DFT results

* In-Ga-Zn oxide (amorphous, 1:3:2 metal atomic ratio), O atom (neighbours Ga at 1.82 Å (which has 4 O), Zn at 2.04 Å (5 O), In at 2.11 Å (6 O)), quenched structure 5, no defects, broadening of 1 eV, energy axis shifted so the ZnO peak matches experiment: LAK with a full core hole on r²SCAN geometries (remark: such values missed their lab check; a learned potential made the glass) rising-edge energy at 0.25 Mb in the O K-edge absorption spectrum 531.86 eV, O K-edge XAS centroid (528–548 eV) 538.60 eV, O K-edge NEXAFS peak position (1st of 4) 533.6 eV, O K-edge NEXAFS peak energy (2nd peak out of 4) 536.8 eV, O K-edge XANES peak position (peak 3 of 4) 541.4 eV, O K-edge NEXAFS peak position (4th of 4) 547.1 eV
* one adsorbed tantalum atom at a step with a triangular microfacet (B type) on the (111) surface of platinum: transition-state theory on PBEsol (remark: the same calculation in r2SCAN+rVV10 missed its lab check on barriers; the adatom is metastable, as it's lower once it enters or rearranges the surface) edge-diffusion jump rate per path along the base of the step at 25 °C 12 s⁻¹, edge-diffusion jump rate per path along the base of the step at 100 °C 2200 s⁻¹, edge-diffusion jump rate per path along the base of the step at 250 °C 830000 s⁻¹, edge-diffusion jump rate per path along the base of the step at 400 °C 2.2e+07 s⁻¹
* dangling bond on a Ga atom bonded to three As, with Cl added, near the interface of HfO2 on GaAs(110), d = 0.9 Å from interface 2 into GaAs, lower GaAs(110)/HfO2 interface: HISS (remark: one site in one model; shallow levels aren't counted; a lower structure may be missing; the passivant also bonds to other atoms) lowest-energy charge state over the entire GaAs bandgap 0.00 e
* In-Ga-Zn oxide (amorphous, 2:3:1 metal atomic ratio), O atom (bonded to 2 Ga and 1 Zn; 3.28 Å from the defect) at an O vacancy (charge +2; the missing O was bonded to 3 In and 1 Ga; nearest metals In at 2.4 Å, In at 2.4 Å, In at 2.5 Å, Ga at 2.6 Å and Ga at 2.6 Å): r2SCAN (remark: not checked against measurements; a learned potential made the glass; includes a lasting rearrangement of the glass; without the cell's charged background, about 0.2 eV higher per unit of positive charge; with the core hole its sign may differ) initial-state O 1s core-level shift (CLS) from the mean O binding energy in the defect-free film -0.20 eV, O 1s binding energy shift in the initial-state approximation, relative to the same atom without the defect -0.01 eV
* host Si-O bond close to the interface of an amorphous Al2O3 film on amorphous SiO2, 0.4 Å into the amorphous Al2O3 from interface 1, total charge 0, reaction: Si-O + HF → Si-F + H-O: HSE06 (remark: one path at one site in one model; an end point may not be fully relaxed; the path dips below its start; not checked against measurements) initial-state energy on the reaction path, measured from the bare neutral site and isolated HF -0.20 eV
* amorphous ternary oxide containing indium and gallium in a mole ratio of 3 to 1, O atom (neighbours In at 2.06 Å (which has 5 O), In at 2.14 Å (5 O), In at 2.14 Å (5 O)), quenched structure 8, no defects, broadening of 1 eV, energy axis shifted so the ZnO peak matches experiment: LAK with a full core hole on r²SCAN geometries (remark: not checked against measurements; a learned potential made the glass) absolute height of the 1st of 5 peaks in the oxygen K-edge absorption spectrum 0.89 Mb, oxygen K-edge photoabsorption cross section at peak 2 of 5 0.63 Mb, σ_peak (O K-edge XAS, peak 3 of 5) 0.78 Mb, O K-edge absorption cross section at the 4th of 5 peaks 0.38 Mb, O K-edge absorption cross section at the 5th of 5 peaks 0.38 Mb
* RuSi [Pm-3m], Al_i: PBEsol on r²SCAN geometries (remark: not checked against measurements; it pushes an atom of Si off its site) Al defect formation energy (reference: elemental bulk Al) 5.85 eV
* Li-Ta codoped zincblende AlN with 4.17% and 4.17% of the cations replaced, respectively, unstressed, disorder represented by a single Al44Li2Ta2N48 quasirandom cell: HSE06 on r²SCAN+rVV10 geometries (remark: not checked against measurements) relative energy with respect to the wurtzite phase 93.2 meV per formula unit
* In-Ga-Zn oxide (amorphous, 1:4:1 metal atomic ratio), In atom (bonded to 5 O; 2.82 Å from the defect) at interstitial H (charge -1; as a hydroxyl; nearest metals Ga at 2.4 Å, Zn at 2.5 Å, Ga at 2.8 Å, In at 2.8 Å and Zn at 3.0 Å): r2SCAN (remark: such values missed their lab check, which had only other elements; a learned potential made the glass; metals trap two of the electrons, and in HSE06 such forms are almost never as stable as charge +1) ¹¹⁵In quadrupolar coupling constant C_Q -141 MHz, asymmetry parameter of the nuclear quadrupole interaction 0.84
* β-Si3N4, nearest-neighbor Vac_N–B_Si pair, 3-fold Si-coordinated N site, mean distance 1.73 Å, total magnetic moment 0 μB for q = +2 and 1 μB for q = +1: HSE06 (remark: one charge is never the lowest (negative U); such values missed their lab check) PL band width W(0 K) for electron capture by the +2 state 0.59 eV
* AlI3 adsorbed on Al-terminated NiAl(100): optB88-vdW//rev-vdW-DF2 (remark: the same calculation in rev-vdW-DF2 missed its lab check on binding energies; some starts fell apart, so it may be short-lived) harmonic ΔG_ads at 200 °C, 10 Pa -1.89 eV, harmonic ΔG_ads at 300 °C, 10 Pa -1.64 eV, harmonic ΔG_ads at 400 °C, 10 Pa -1.39 eV
* hydroxylated h-La2O3(0001) with 10.0 OH nm⁻², N atom (in C9H24HfN3; bonded to 2 C and Hf; accepting an H bond from O; one of 3 alike) of the adsorbed product of the step O-H* + Hf(NEtMe)4 → O-Hf(NEtMe)3* + HNEtMe, 0.83 nm⁻² coverage: r²SCAN on r²SCAN+rVV10 geometries (remark: one of several forms of this termination; the surface is metastable, as it has a lower form; the product may have lower forms) initial-state Bader charge of N (no core hole) -1.30 e, initial-state N 1s CLS range over like atoms (max − min) 0.25 eV